{"formula": "a-SiO2 (4.1 OH/nm²)", "case": "reaction O-H* + Hf(MeCp)2Me(OMe) → O-Hf(MeCp)2Me* + MeOH (Hf(MeCp)2Me(OMe) = methoxo(methyl)bis(methylcyclopentadienyl)hafnium) at a full inhibitor layer of trimethoxy(propyl)silane (bound by Si(nPr)(OMe)3 + H* → SiC5H13O2* + CH4O; 2.8 per nm²), less one molecule per cell,, at a gas pressure of 10 Pa, in a 1.45 nm² simulation cell", "xc": "transition-state theory on rev-vdW-DF2//r2SCAN+rVV10", "remark": "not checked against measurements; one patch of a glass that a learned potential made; the slab has a lower form; with estimated vibrations", "Arrhenius activation energy at 250 °C, relative to the adsorbed state [eV]": 0.91, "base-10 logarithm of the unimolecular rate constant from the adsorbed state in s⁻¹ at 250 °C": 1.4, "base-10 logarithm of the reactive sticking coefficient, 250 °C": -11.0}